formula	space group	system	method	result
trigonal NaLiBe₂Bi₂	P3̄m1	-	DFT (r2SCAN)	lowest zone-center optical phonon frequency (negative if imaginary) 29.88 1/cm
MgCd4O5	I-4	-	hybrid DFT (HSE06)	atomic volume 15.3 Å^3/atom
orthorhombic Ga₂AlAs₃	Cmc2₁	-	optPBE-vdW	atomic volume 23.9 Å^3/atom
orthorhombic lead monoxide	Pnma	-	DFT (LDA)	lowest zone-center optical phonon frequency (negative if imaginary) 17.92 1/cm
orthorhombic Pt₂ZnB	Imma	-	PET-MAD-S 1.6 (machine-learned potential)	bulk modulus B_0 89 GPa
orthorhombic Cs₂AuAs	Cmcm	-	WC	hole effective mass (harmonic mean over directions) 0.852 m_e
trigonal RbCdIrBr₆	P312	-	DFT (PBEsol)	atomic volume 34.0 Å^3/atom
tetragonal Si₅C	I4̄m2	ε_biax = +2.25% in the (001) plane, all other strains zero	DFT (r2SCAN)	nearest-neighbor distance averaged over all atoms 2.202 Å; minimum first-shell distance around Si 2.090 Å; longest center-to-vertex distance in the Si coordination polyhedron 2.321 Å